First-principles data

BaBS$_3$ [P1, #1] by Boltzmann equation in r2SCAN -> fractional contribution of intermode tunnelling to κ$_{ph}$ at T = 300 K from the phonon Boltzmann equation in r2SCAN 26.27 %, ratio of the largest to the smallest principal lattice thermal conductivity at 300 K calculated with r2SCAN 1.65, smallest principal value of the lattice thermal conductivity tensor at 300 K calculated with the r²SCAN functional 0.44 W/m-K, mode-averaged phonon linewidth normalized by frequency at 300 K with the r2SCAN meta-GGA 5.0 %, Tr(κ$_L$)/3 at 300 K from DFT (r2SCAN) and the Boltzmann transport equation 0.59 W/m-K
SmMoO4F [P21/c] by Boltzmann equation in r2SCAN -> fractional contribution of intermode tunnelling to κ$_{ph}$ at T = 300 K from the phonon Boltzmann equation in r2SCAN 17.02 %, κ$_L$,max/κ$_L$,min at 300 K (r2SCAN, BTE) 1.40, minimum over directions of the lattice thermal conductivity κ$_l$ at 300 K from r2SCAN Boltzmann transport 1.76 W/m-K, mean relative spectral width of the phonon modes at 300 K from Boltzmann transport theory at the r²SCAN level 3.37 %, average lattice thermal conductivity at 300 K (r2SCAN) 2.09 W/m-K
CaBi$_2$Te$_4$ [R$\bar{3}$m, #166] by Boltzmann equation in r2SCAN+rVV10 -> fractional contribution of intermode tunnelling to κ$_{ph}$ at T = 300 K from the phonon Boltzmann equation in r2SCAN 4.60 %, minimum over directions of the lattice thermal conductivity κ$_l$ at 300 K from r2SCAN Boltzmann transport 0.84 W/m-K, mean relative spectral width of the phonon modes at 300 K from Boltzmann transport theory at the r²SCAN level 1.60 %, Tr(κ$_L$)/3 at 300 K from DFT (r2SCAN) and the Boltzmann transport equation 2.13 W/m-K
kesterite Ag₂GeS₄Zn [I4̄] by Boltzmann equation in r2SCAN -> fractional contribution of intermode tunnelling to κ$_{ph}$ at T = 300 K from the phonon Boltzmann equation in r2SCAN 16.10 %, ratio of the largest to the smallest principal lattice thermal conductivity at 300 K calculated with r2SCAN 1.22, smallest principal value of the lattice thermal conductivity tensor at 300 K calculated with the r²SCAN functional 0.66 W/m-K, mode-averaged phonon linewidth normalized by frequency at 300 K with the r2SCAN meta-GGA 4.2 %, Tr(κ$_L$)/3 at 300 K from DFT (r2SCAN) and the Boltzmann transport equation 0.76 W/m-K
Ba$_3$In$_2$O$_6$ [I4/mmm, #139] by Boltzmann equation in r2SCAN -> fractional contribution of intermode tunnelling to κ$_{ph}$ at T = 300 K from the phonon Boltzmann equation in r2SCAN 15.36 %, κ$_L$,max/κ$_L$,min at 300 K (r2SCAN, BTE) 1.38, minimum over directions of the lattice thermal conductivity κ$_l$ at 300 K from r2SCAN Boltzmann transport 1.89 W/m-K, mean relative spectral width of the phonon modes at 300 K from Boltzmann transport theory at the r²SCAN level 5.38 %, average lattice thermal conductivity at 300 K (r2SCAN) 2.38 W/m-K
ν-dysprosium orthoborate by Boltzmann equation in r2SCAN -> fractional contribution of intermode tunnelling to κ$_{ph}$ at T = 300 K from the phonon Boltzmann equation in r2SCAN 12.00 %, κ$_L$,max/κ$_L$,min at 300 K (r2SCAN, BTE) 1.85, minimum over directions of the lattice thermal conductivity κ$_l$ at 300 K from r2SCAN Boltzmann transport 2.26 W/m-K, mean relative spectral width of the phonon modes at 300 K from Boltzmann transport theory at the r²SCAN level 2.60 %, average lattice thermal conductivity at 300 K (r2SCAN) 3.2 W/m-K
Zn$_3$InAlO$_6$ [R3m, #160] by Boltzmann equation in r2SCAN -> fractional contribution of intermode tunnelling to κ$_{ph}$ at T = 300 K from the phonon Boltzmann equation in r2SCAN 0.87 %, κ$_L$,max/κ$_L$,min at 300 K (r2SCAN, BTE) 2.03, minimum over directions of the lattice thermal conductivity κ$_l$ at 300 K from r2SCAN Boltzmann transport 15.18 W/m-K, mean relative spectral width of the phonon modes at 300 K from Boltzmann transport theory at the r²SCAN level 1.02 %, average lattice thermal conductivity at 300 K (r2SCAN) 25.6 W/m-K
Mg$_2$WO$_5$ [Cmcm, #63] by Boltzmann equation in r2SCAN -> fractional contribution of intermode tunnelling to κ$_{ph}$ at T = 300 K from the phonon Boltzmann equation in r2SCAN 18.82 %, κ$_L$,max/κ$_L$,min at 300 K (r2SCAN, BTE) 2.32, minimum over directions of the lattice thermal conductivity κ$_l$ at 300 K from r2SCAN Boltzmann transport 2.33 W/m-K, mean relative spectral width of the phonon modes at 300 K from Boltzmann transport theory at the r²SCAN level 4.46 %, Tr(κ$_L$)/3 at 300 K from DFT (r2SCAN) and the Boltzmann transport equation 3.48 W/m-K, mean phonon thermal conductivity κ$_{ph}$ at 300 K and 20 nm grain size calculated with the r2SCAN functional 2.43 W/m-K